Within HSE06, N_O–F_O in monoclinic zirconium(IV) oxide is found to have a metastable transition level above valence band (+1/0) of 1.35 eV and a metastable transition level below conduction band (+1/0) of 3.86 eV.

Within r2SCAN, N on O's site next to interstitial H in alpha-Al2O3 (R-3c) is found to have a metastable transition level above valence band (+3/+2) of -0.14 eV and a metastable transition level above valence band (-1/-2) of 4.82 eV.